Calculated properties

formula	symmetry	case	method	E_surf [J m⁻²]
rock-salt NSc	Fm-3m, #225	(001) surface, slab thickness = 11.2 Å	PET-OMat-S (machine-learned potential)	1.16